α-cristobalite SiO$_2$(101) surface with a single-silanol density of 4.9 nm⁻², reaction O-Hf(NEt2)3* → O-HfH(NEt2)2* + EtN=CHMe (β-hydride elimination; following O-H* + Hf(NEt2)4 → O-Hf(NEt2)3* + HNEt2; the grafted Hf is bonded to one O and one OH of the surface), 1.63 nm² cell by r2SCAN+rVV10 → Hf-H distance at the transition state (a bond that the reaction forms) 2.04 Å, C-H distance at the transition state (a bond that the reaction breaks) 1.68 Å, Hf-N distance at the transition state (a bond that the reaction breaks) 1.97 Å, lower bound on the transition state's imaginary frequency 1077 cm-1